Simulation summary

formula & space group & system & method & remark & ΔE$_{f}$ [eV/atom] \\
\hline
GePoTe & P2$_{1}$/m & - & rev-vdW-DF2 & - & 0.0 \\
NaSrSb & F$\bar{4}$3m & - & WC & - & -0.8 \\
PbSi$_{5}$ & P2$_{1}$/m & - & PBEsol & - & 0.2 \\
BaSrCaSnO & Pmmm & 3/3 superlattice & LDA & doubtful: it includes the strain energy of another functional's geometry & -1.7 \\